crystal  symmetry  case  method  remark  result
NbMo3  Immm  -  PBEsol  -  enthalpy of formation -0.09 eV per atom
Mn$_{2}$Zr$_{2}$CGe$_{2}$  No. 139  -  LDA+SOC  -  electronic density of states near the Fermi level (within about 0.2 eV) 0.711 states/eV per atom; maximum local spin moment 0.857 μ_B; maximum absolute local orbital moment 0.010 μ_B
Mn$_{5}$Ni$_{7}$  No. 65  -  PBEsol  doubtful  softest optical mode frequency at q = 0 (negative if unstable) 119.0 cm⁻¹
C10H6Te2  P-1  -1.2% biaxial strain in the (001) plane  r²SCAN+D3(BJ)  -  calculated minimum direct band gap 2.169 eV